According to r2SCAN+D3(BJ), Sn₃S₃Se₂Te [P3m1] has a formation energy of -0.1 eV per atom.

At the MS0 level, ordered Mg₀.₅Zn₀.₅Sr [Fm3̄m] shows a formation energy of 0.0 eV per atom.

At the HSE level, CoSnSi [P2₁/m] shows a formation energy of 0.0 eV per atom.

At the MACE-MPA-0 (machine-learned potential) level, La₃Y₃Zn₃Mg₂Al [Imm2] shows a formation energy of -0.3 eV per atom.

According to OFR2, Be₂ZnCdSe₄ [Pc] (remark: doubtful: it includes the strain energy of another functional's geometry) has a formation energy of -0.8 eV per atom.

According to GGA-PBEsol, KAuO₂ [Cmcm] has a formation energy of -0.8 eV per atom.

At the vdW-DF-cx level, Ru₃NbN₄ [Pm3̄m] (remark: doubtful: it includes the strain energy of another functional's geometry) shows a formation energy of 0.0 eV per atom.

At the r²SCAN level, LaY₂O₄I [P4/mmm] shows a formation energy of -3.4 eV per atom.

At the HSE level, TiNiPd₂ [P4/mmm] shows a formation energy of -0.6 eV per atom.

According to GGA-PBEsol, TlPbGaH₆ [P3m1] has a formation energy of 0.3 eV per atom.

According to rSCAN, MgZn₂Se₃ [P6₃mc] has a formation energy of -1.0 eV per atom.

At the MS2 level, Al2PBi [I-42d] (remark: doubtful: it includes the strain energy of another functional's geometry) shows a formation energy of -0.3 eV per atom.

At the r²SCAN level, ScHfAuZn [P4mm] shows a formation energy of -0.5 eV per atom.

According to revTPSS, SrAg₂Te₂ [I4/mmm] (remark: doubtful: it includes the strain energy of another functional's geometry) has a formation energy of -0.7 eV per atom.

At the BEEF-vdW level, SrIrNiZn [R3m] shows a formation energy of -0.2 eV per atom.

At the PET-MAD-S 1.6 (machine-learned potential) level, TlGaF₆ [R3̄] shows a formation energy of -2.5 eV per atom.